Simulation summary

Crystal & Symmetry & Theory & Shear modulus [GPa] & Elastic modulus [GPa] & Poisson's coefficient ν & Density [g/cm³] & Bulk modulus B [GPa] & Universal anisotropic index \\
\hline
Mg5Pt6Ga & Immm & r2SCAN & 71.9 & 186 & 0.29 & 12.3 & 148 & 0.45 \\